First-principles data

r2SCAN+rVV10 run on tetragonal (P4mm) BaTiO3(001) sandwiched between short-circuited Al(001) electrodes, 17 cation planes thick, ending in TiO2, fcc Al strained to fit the film, abrupt single-domain model, planes counted from the interface that the polarization points away from (remark: not checked against measurements) finished: mean cation Bader charge in cation plane 1 = 2.02 e, mean cation Bader charge in cation plane 2 = 1.56 e, mean cation Bader charge in cation plane 3 = 2.26 e, mean cation Bader charge in cation plane 4 = 1.56 e, mean cation Bader charge in cation plane 5 = 2.28 e, mean cation Bader charge in cation plane 6 = 1.56 e
r2SCAN meta-GGA run on V_O + Cl near the interface of a-HfO2 on a-In2O3, 0.0 Å into the amorphous HfO2 from interface 1 (remark: one site in one model; shallow levels aren't counted) finished: stable charge across the gap of amorphous In2O3 = 1 e
HSE06+rVV10 on r2SCAN+rVV10 geometries run on single Cr atom on freestanding 1H-MoTe2 monolayer with one Te vacancy in the top Te layer, where it lands from above, in a periodic sheet of 62 atoms finished: highest filled level relative to the vacuum (on the atom's side) = -5.14 eV, lowest empty level relative to the vacuum (on the atom's side) = -4.09 eV
scalar-relativistic Hartree-Fock run on C–Pd pair (neutral atoms, isolated), lowest electronic state found, head-on collision, by centre-of-mass energy (remark: not checked against measurements) finished: distance of closest approach (at 1 eV) = 1.492 Å, distance of closest approach (at 3 eV) = 1.372 Å, distance of closest approach (at 10 eV) = 1.194 Å, distance of closest approach (at 30 eV) = 1.008 Å, distance of closest approach (at 100 eV) = 0.800 Å, distance of closest approach (at 300 eV) = 0.615 Å
HSE06 on r2SCAN+rVV10 geometries run on monoclinic (P21/c) ZrO2 with Ba on 6.25% of the cation sites and compensating vacancies on 3.12% of the O sites, stress-free, one quasi-random Zr30Ba2O62 cell (remark: not checked against measurements) finished: highest filled level relative to the polar Pca21 phase's (aligned at the anions) = -0.04 eV, lowest empty level relative to the polar Pca21 phase's (aligned at the anions) = 0.04 eV
r2SCAN meta-GGA run on La2NiGa10 (I4/mmm), r2SCAN structure finished: mean Fermi velocity = 6.90 ×10⁵ m/s
harmonic transition-state theory on optB88-vdW//rev-vdW-DF2 run on bond scission in adsorbed CH3Cl yielding CH3* + Cl* on the Si/Ti-terminated (131) plane of the C54 polymorph of TiSi2 (Miller indices for a < b < c) (remark: the same calculation in rev-vdW-DF2 missed its lab check on barriers) finished: log10 of the forward rate constant in s⁻¹ (200 °C) = 9.2, log10 of the forward rate constant in s⁻¹ (300 °C) = 10.0, log10 of the forward rate constant in s⁻¹ (400 °C) = 10.6, log10 of the backward rate constant in s⁻¹ (300 °C, per site at unit coverages) = -6.0, log10 of the reaction probability per collision from the gas (300 °C) = 0.0
LAK on r2SCAN geometries run on indium gallium oxide (amorphous, 1 In per 5 Ga), O atom (bonded to 2 In and 2 Ga; 2.66 Å from the defect) at interstitial H (charge -1; as H on metal; nearest metals Ga at 1.7 Å, In at 2.3 Å, Ga at 2.5 Å, In at 2.8 Å and In at 3.1 Å) (remark: such values missed their lab check; a learned potential made the glass; usually not the lowest form at this charge) finished: quadrupole coupling C_Q of ¹⁷O = -2.19 MHz